Calculated properties

A Va<sub>Se</sub>[0] center (next to 3 Ta) in trigonal TaWS<sub>2</sub>Se<sub>2</sub> in P3m1, No. 156 (24-atom cell) was studied in r2SCAN+D3(BJ), where its density of states within about 0.4 eV of the Fermi level equals 0.188 states/eV per atom. A H<sub>i</sub>[0] center in trigonal TlMnAlF<sub>6</sub> in P312, No. 149 (27-atom cell) was studied in r2SCAN, where its largest shift of a host atom equals 0.480 Å. tetragonal SnAs (tin monoarsenide) in I4mm, No. 107 was studied in optB86b-vdW, where its density of states within about 0.4 eV of the Fermi level equals 0.311 states/eV per atom. monoclinic Sn<sub>2</sub>SiSeS<sub>3</sub> in Cm, No. 8 was studied in r2SCAN, where its hole mass (harmonic mean over directions) equals 0.292 m_e. Within PBEsol+DMFT, tetragonal FeIn<sub>2</sub>Se<sub>4</sub> (iron diindium tetraselenide) in I-42m, No. 121 is found to have a largest lasting moment of a d shell in the paramagnet of 3.805 μB and a largest instantaneous moment of a d shell of 3.842 μB. Within r2SCAN-L, an Y<sub>Hf</sub>[0] center in rhombohedral MgY<sub>2</sub>HfO<sub>6</sub> in R3, No. 146 (40-atom cell, from the pure elements) (remark: doubtful: it includes the strain energy of another functional's geometry) is found to have a formation energy of 3.58 eV. a (0 1 0)-oriented monoclinic VMoAs<sub>4</sub> surface in Cm, No. 8 (4.9 Å film) was studied in PBEsol, where its work function equals 4.55 eV. a (1 1 0)-oriented cubic MgTiIrAl surface in F-43m, No. 216 (13.1 Å film) was studied in r2SCAN+SOC, where its work function equals 4.15 eV.